Compound & Space group & Theory & Formation enthalpy [eV atom⁻¹] \\
\hline
tetragonal CsNa(OH)$_2$·4H$_2$O & P4mm & r2SCAN+rVV10 & -1.22 \\
monoclinic MgZnMn$_2$O$_4$ & Pm & r2SCAN+U & -2.14 \\
La4SbSe2S & I4/mmm & PBE & -1.83 \\
orthorhombic YMgB$_4$ & Cmmm & r2SCAN & -0.46 \\
hexagonal TaIr$_3$B$_2$ & P6/mmm & PBE & -0.23 \\
orthorhombic Ni$_2$Hf$_3$Ta$_2$O$_{13}$ & Pmm2 & PBE & -2.63 \\
rhombohedral Nb$_2$Co$_3$Be$_{12}$Ga$_2$ & R-3m & r2SCAN & -0.17 \\
tetragonal KMoF$_3$ & I4/mcm & r2SCAN & -2.24 \\
tetragonal BeFe$_2$(TeO$_3$)$_4$ & I-42d & r2SCAN+U & -1.48 \\
tetragonal BaLa$_2$CoO$_5$ & I4/mcm & r2SCAN & -2.96 \\
hexagonal Ta$_6$BP$_2$ & P-62m & r2SCAN & -0.59 \\
CuReO4 & C2 & r2SCAN & -1.40 \\
Li10CuO4(O2)2 & P1 & r2SCAN & -1.53 \\
orthorhombic CsTe & Immm & r2SCAN & -1.05 \\
orthorhombic BaTi$_2$N$_2$Se$_2$ & Immm & HSE06 & -1.64 \\
orthorhombic CaThF$_6$ & Cmmm & PBEsol & -4.06 \\
hexagonal Ta$_3$V$_2$B$_3$ & P6$_3$/mcm & PBE & -0.52 \\
orthorhombic GdHfB$_8$ & Cmmm & r2SCAN & -0.48 \\
tetragonal cesium tetrafluoroaluminate (CsAlF$_4$) & P4/mmm & r2SCAN & -3.64 \\
ZrTiN2Cl2 & Pmm2 & PBE & -1.66 \\
orthorhombic YPtSi$_2$ & Immm & r2SCAN & -1.05 \\
GdPtGa & Pnma & r2SCAN & -1.15 \\
beta-Cu2P2O7 & C2/m & PBEsol & -1.63 \\
Gd3ZrAs4 & Pm-3m & r2SCAN & -1.60 \\